Calculated properties

Sr4Nb2O9 (space group P-1, no. 2) / r2SCAN / elastic constant (C24): -4.6 GPa / elastic constant (C25): -4.5 GPa / elastic constant (C26): 18.6 GPa / elastic constant (C34): 4.6 GPa / elastic constant (C35): -18.6 GPa / elastic constant (C36): 4.6 GPa
C36H26Br2N2O8 (space group P-1) / r²SCAN+rVV10 / energy above hull: 239 meV/atom / cohesive energy: 5.26 eV/atom / density: 1.74 g/cm³
SrCaF4 (space group I41/amd, no. 141) / r2SCAN / electron density of states mass: 0.55 m_e / effective density of conduction states at 300 K: 1e+19 per cm³ / distance to the next conduction band: 0.91 eV / hole mass: 2.7 m_e / hole density of states mass: 7.3 m_e / effective density of valence states at 300 K: 5e+20 per cm³
Ti6Fe5Ni (space group Cmmm, no. 65) / r2SCAN / nearest neighbours (Ti–Fe): 2.55 Å / nearest neighbours (Ti–Ni): 2.60 Å
BaAg2Au2 (space group I4/mmm, no. 139) / r2SCAN / mean Bader basin volume (Ba): 26.1 Å³ / mean Bader basin volume (Ag): 21.4 Å³ / mean Bader basin volume (Au): 26.1 Å³
AmZrO3 (space group Pnma, no. 62) / r2SCAN / calculated least direct gap: 0.63 eV / calculated band gap with spin-orbit coupling: 0.17 eV
C18H16ClN2OP (space group P-1) / r²SCAN+rVV10 / electrons per atom (filled shells, O 2p): 5.0 / band centre from the valence band top (filled shells, O 2p): -3.23 eV / electrons per atom (filled shells, N 2p): 3.7 / band centre from the valence band top (filled shells, N 2p): -4.73 eV / electrons per atom (filled shells, Cl 3p): 5.1 / band centre from the valence band top (filled shells, Cl 3p): -3.72 eV
TlSrTeBr (space group R3m) / r²SCAN+rVV10 / mean Bader charge (Tl): 0.48 e / mean Bader charge (Sr): 1.52 e / mean Bader charge (Te): -1.17 e / mean Bader charge (Br): -0.82 e